Simulation summary

formula  symmetry  system  method  remark  formation energy E_f [eV]
ScInW2O8 (scandium indium tungsten oxide)  P-3m1  neutral W vacancy, 36-atom cell, from the pure elements  optB86b-vdW  doubtful: it includes the strain energy of another functional's geometry  4.29
In-Al compound In5Al  Cmmm  neutral interstitial H atom, 36-atom cell, In-rich  r2SCAN meta-GGA  doubtful: the cells may differ in a second way, such as a distortion that only some of them made, so their differences needn't come from the stated change  0.17